DFT results

Within phonons at Γ and the response to a field (r2SCAN+rVV10), 2H-LiNbSe$_2$ is found to have a static permittivity, as AMSET was given it of 15.7 and a polar phonon's effective energy of 45 meV.

Within Boltzmann equation in r2SCAN+D4, Ge$_2$Se$_3$ in R$\bar{3}$m, #166 (remark: without scattering by electrons; metallic, and in good metals electrons carry most of the heat; the lattice part leaves out scattering by electrons, so may be too high) is found to have a mean lattice thermal conductivity at 300 K by the Boltzmann equation in r2SCAN of 2.77 W/(m K), a lattice thermal conductivity in its worst direction at 300 K by the Boltzmann equation in r2SCAN of 0.68 W/(m K) and a ratio of the lattice thermal conductivity in r2SCAN with dispersion forces at 300 K in the best direction to that in the worst of 5.6.

Within TASK, 1T-zirconium disulphide is found to have a theoretical excess of the least direct gap over the band gap in TASK of 0.60 eV.

ScRh$_3$B in Pm$\bar{3}$m, #221 was studied in r2SCAN, where its net magnetic moment equals 0.0 μB per atom.

Within r2SCAN+rVV10, the (100) surface of Li2ZnSnSe4 in I-4 is found to have a surface energy of 0.7 J/m².

Sr$_3$Ga$_4$O$_9$ in P$\bar{1}$, #2 was studied in AMSET without the carriers' screening of phonons (r2SCAN's bands fitted to HSE06's, with spin-orbit coupling), where its share of polar phonons in the pure crystal's scattering of electrons at 900 K equals 100 %, its ratio of the best axis's peak power factor with electrons at 900 K by AMSET to the worst axis's at that doping equals 1.2, its peak power factor with electrons at 900 K by AMSET along the best axis equals 2.2 μW/(cm K²), its conductivity with 10¹⁹ electrons per cm³ at 900 K by AMSET equals 10 S/cm and its mobility with 10¹⁹ electrons per cm³ at 900 K by AMSET equals 6 cm²/(V s).

Within r2SCAN+rVV10, KTaWO6 in Ima2 is found to have a formation energy of -2.7 eV per atom.

Sr$_4$Cu$_2$O$_7$ in P2$_1$/c, #14 was studied in AMSET without the carriers' screening of phonons (r2SCAN's bands fitted to HSE06's, with spin-orbit coupling), where its mobility of electrons at 300 K by AMSET equals 4 cm²/(V s), its peak power factor with electrons at 300 K by AMSET equals 2.4 μW/(cm K²), its Seebeck coefficient with 10¹⁹ electrons per cm³ at 300 K by AMSET equals -431 μV/K, its peak figure of merit with electrons at 300 K for an assumed lattice equals 0.07, its mobility of electrons at 300 K by AMSET along the second-best axis equals 5 cm²/(V s) and its rate at which polar phonons scatter electrons in the pure crystal at 300 K equals 122.4 per ps.